Calculated properties

According to harmonic transition-state theory on RPBE//rev-vdW-DF2, the loss of one I atom from adsorbed CH3CH2I to the Ru(0001) surface, leaving C2H5* and I*, at a PF3 precoverage of 2.9 per nm² (1.02 nm² of surface per periodic cell) has a log10(k_f/s⁻¹) at 200 °C of 4.6, a log10(k_f/s⁻¹) at 300 °C of 5.9, a log10(k_f/s⁻¹) at 400 °C of 6.9 and a log10 of the backward rate constant in site⁻¹ s⁻¹ at 300 °C and unit coverages of -4.3.
At the harmonic transition-state theory on rev-vdW-DF2 level, the reaction Rh(hfac)(CO)2* → Rh(CO)2* + hfac* on Rh(111) precovered with 2.5 I per nm² (1.57 nm² cell, hfac: hexafluoroacetylacetonate) (remark: this method missed its lab check on clean surfaces' barriers; the barrier may be too high, as the path starts above the reactants' lowest state) shows a log10(k_f/s⁻¹) at 200 °C of 2.5, a log10(k_f/s⁻¹) at 300 °C of 4.5, a log10(k_f/s⁻¹) at 400 °C of 5.9 and a log10(reaction probability per collision from the gas) at 300 °C, site blocking by the layer ignored of 0.0.
According to harmonic transition-state theory on optB88-vdW//rev-vdW-DF2, the reaction SiH2N(C(CH3)(NCH3))(CH3)* → Me-amd* + SiH2* on Ni/Si-terminated NiSi(010) (axes b < a < c) (Me-amd: N,N'-dimethylacetamidinate) (remark: the same calculation in rev-vdW-DF2 missed its lab check on barriers) has a log10(k_f/s⁻¹) at 200 °C of 8.2, a log10(k_f/s⁻¹) at 300 °C of 9.0, a log10(k_f/s⁻¹) at 400 °C of 9.6 and a log10 of the backward rate constant in site⁻¹ s⁻¹ at 300 °C and unit coverages of 2.1.
According to harmonic transition-state theory on r2SCAN+rVV10//rev-vdW-DF2, the dissociation of adsorbed AlH(CH3)2F into adsorbed Al(CH3)2F and H on the Al/Ru-terminated RuAl(110) surface (remark: the same calculation in rev-vdW-DF2 missed its lab check on barriers; the saddle has no imaginary mode on a rigid slab; the saddle is mainly another motion than the bond's breaking; the slab's lower magnetic state isn't used) has a log10(k_f/s⁻¹) at 200 °C of 12.3, a log10(k_f/s⁻¹) at 300 °C of 12.3, a log10(k_f/s⁻¹) at 400 °C of 12.3 and a log10 of the backward rate constant in site⁻¹ s⁻¹ at 300 °C and unit coverages of 6.3.
At the harmonic transition-state theory on r2SCAN+rVV10//rev-vdW-DF2 level, the surface reaction Rh(CH2CHCH2)(CO)2(ads) → Rh(CH2CHCH)(CO)2(ads) + H(ads) on Al/Rh-terminated RhAl(110) initially covered with C2H5 at 4.0 per nm² (1.01 nm² of surface per periodic cell) (remark: the same calculation in rev-vdW-DF2 missed its lab check on clean surfaces' barriers; the layer rearranges into a higher form than its reference, and a lower one may exist; the barrier may be too high, as the path starts above the reactants' lowest state; may be too fast, as any rise to the separated fragments isn't counted) shows a log10(k_f/s⁻¹) at 200 °C of -1.0, a log10(k_f/s⁻¹) at 300 °C of 1.5 and a log10(k_f/s⁻¹) at 400 °C of 3.2.
At the harmonic transition-state theory on optB88-vdW//rev-vdW-DF2 level, the surface reaction MoO2Br2_ad → MoOBr2_ad + O_ad on Si-terminated MoSi2(112) (tetragonal phase) in the presence of 5.6 coadsorbed I per nm² (1.24 nm² of surface per periodic cell) (remark: the same calculation in rev-vdW-DF2 missed its lab check on clean surfaces' barriers; the surface itself rearranges; the layer rearranges into a higher form than its reference, and a lower one may exist; the barrier may be too high, as the path starts above the reactants' lowest state; the search may have missed a lower arrangement of the layer; may be too fast, as any rise to the separated fragments isn't counted) shows a log10(k_f/s⁻¹) at 200 °C of -1.5, a log10(k_f/s⁻¹) at 300 °C of 1.0 and a log10(k_f/s⁻¹) at 400 °C of 2.8.
At the harmonic transition-state theory on RPBE//rev-vdW-DF2 level, splitting of chemisorbed AlCl2 into adsorbed AlCl and a chlorine adatom on Al-terminated Ni2Al3(10-11) shows a log10(k_f/s⁻¹) at 200 °C of 10.3, a log10(k_f/s⁻¹) at 300 °C of 10.7, a log10(k_f/s⁻¹) at 400 °C of 10.9 and a log10 of the backward rate constant in site⁻¹ s⁻¹ at 300 °C and unit coverages of 5.1.
At the harmonic transition-state theory on RPBE//rev-vdW-DF2 level, SiH3CH3* dissociating into SiH2CH3* and H* on Ru/Si-terminated RuSi (CsCl type) (110) precovered with 2.1 trimethylenemethane per square nanometre (0.97 nm² cell, tmm: trimethylenemethane) (remark: it may split as it lands) shows a log10(k_f/s⁻¹) at 200 °C of 6.9, a log10(k_f/s⁻¹) at 300 °C of 8.0 and a log10(k_f/s⁻¹) at 400 °C of 8.7.
At the harmonic transition-state theory on r2SCAN+rVV10//rev-vdW-DF2 level, the elementary step (CH3)2NNH2* → CH3N(CH2)NH2* + H* over Mo(110) in the presence of 1.7 adsorbed PhEt molecules per nm² (1.75 nm² cell, PhEt: ethylbenzene) (remark: the same calculation in rev-vdW-DF2 missed its lab check on clean surfaces' barriers; the search may have missed a lower arrangement of the layer; may be too fast, as any rise to the separated fragments isn't counted) shows a log10(k_f/s⁻¹) at 200 °C of 10.4, a log10(k_f/s⁻¹) at 300 °C of 10.8 and a log10(k_f/s⁻¹) at 400 °C of 11.1.
According to harmonic transition-state theory on optB88-vdW//rev-vdW-DF2, Ir(CH2CHCH2)2(CH2CHCH)* → Ir(CH2CHCH2)2* + CH2CHCH* on Ir(100) (remark: the same calculation in rev-vdW-DF2 missed its lab check on barriers) has a log10(k_f/s⁻¹) at 200 °C of 10.2, a log10(k_f/s⁻¹) at 300 °C of 10.7, a log10(k_f/s⁻¹) at 400 °C of 11.2 and a log10 of the backward rate constant in site⁻¹ s⁻¹ at 300 °C and unit coverages of 4.0.
According to harmonic transition-state theory on RPBE//rev-vdW-DF2, the reaction cyclo[CH2CH2CHCHCH]* → CpH* + H* on Al/Cu-terminated η2-CuAl(001) (axes b < c < a) has a log10(k_f/s⁻¹) at 200 °C of 1.9, a log10(k_f/s⁻¹) at 300 °C of 3.9, a log10(k_f/s⁻¹) at 400 °C of 5.3 and a log10 of the backward rate constant in site⁻¹ s⁻¹ at 300 °C and unit coverages of 4.4.
According to harmonic transition-state theory on optB88-vdW//rev-vdW-DF2, the reaction AlBrCl2* → AlCl2* + Br* on Al-terminated D023-ZrAl3(110) (remark: the same calculation in rev-vdW-DF2 missed its lab check on barriers) has a log10(k_f/s⁻¹) at 200 °C of 11.8, a log10(k_f/s⁻¹) at 300 °C of 12.0, a log10(k_f/s⁻¹) at 400 °C of 12.1, a log10 of the backward rate constant in site⁻¹ s⁻¹ at 300 °C and unit coverages of 10.9 and a common logarithm of the reaction probability per molecule striking the surface from the gas at 300 °C of 0.0.